DFT results

At the PW91 level, the (110) surface plane of C49 HfSi2 (d_slab = 10.7 Å) shows a density of electronic states g(E) within roughly 0.2 eV on either side of the Fermi level of 0.350 states/eV per atom.
According to r²SCAN, the (101) surface plane of RuNiSi4 (space group P4/mmm, tetragonal) (d_slab = 9.5 Å) has a density of electronic states g(E) within roughly 0.2 eV on either side of the Fermi level of 0.481 states/eV per atom.
At the GGA-PBE level, the (10-10) surface plane of TiNbC2 (space group R-3m, rhombohedral) (d_slab = 5.4 Å) shows a density of electronic states g(E) within roughly 0.2 eV on either side of the Fermi level of 0.629 states/eV per atom.
At the PW91 level, Nb2CN (space group P3m1, trigonal) shows a density of electronic states g(E) within roughly 0.2 eV on either side of the Fermi level of 0.686 states/eV per atom.